Calculated properties

| crystal | case | functional | net Bader charge of the reacting Cu atom at the TS [e] | net Bader charge of the reacting Hf atom at the TS [e] | net Bader charge of the reacting Cl atom at the TS [e] |
|---|---|---|---|---|---|
| bare Cu(100) slab | reaction HfCl4 → HfCl3* + Cl* at a full inhibitor layer of (dimethylamino)trimethylsilane (bound by SiMe3(NMe2) → SiC5H14N* + ½ H2; 2.0 per nm²), less one molecule per cell,, 1.01 nm² cell | r2SCAN+rVV10 | 0.10 | 2.16 | -0.63 |